Simulation summary

Task: estimate the DFT-HSE06 result for orthorhombic Rb2MgO2 [No. 72].
Answer: calculated least direct gap 4.30 eV, calculated band gap with spin-orbit coupling 3.91 eV, density 3.94 g/cm³ and energy above competing phases -8 meV/atom

Q: What does DFT-HSE06 give for orthorhombic Ba2Ti3O8 [No. 59]?
A: The calculated least direct gap is 3.98 eV and the calculated band gap with spin-orbit coupling is 3.86 eV.

Q: What does DFT-HSE06 give for tetragonal Cs2BaZn4Ga4Sb8O32 [No. 81]?
A: The calculated least direct gap is 3.49 eV.

Q: What does DFT-r2SCAN give for zinc-blende CdTe [F-43m]?
A: The calculated least direct gap is 1.16 eV.
In the lab, it shows a band gap of 1.45 eV (cubic).

Task: estimate the DFT-HSE06 result for monoclinic NaLi3TiTeSe3 [No. 4].
Answer: calculated least direct gap 2.84 eV and calculated band gap with spin-orbit coupling 2.62 eV

Task: estimate the r2SCANh result for monoclinic V2Si4O13 [No. 5].
Answer: calculated least direct gap 3.91 eV, density 2.51 g/cm³ and energy above competing phases 59 meV/atom

Q: What does DFT-HSE06 give for orthorhombic AlSiCN [No. 25]?
A: The calculated least direct gap is 2.37 eV.

Task: estimate the DFT-HSE06 result for LiAc3GeTe3 [I4132].
Answer: calculated least direct gap 0.63 eV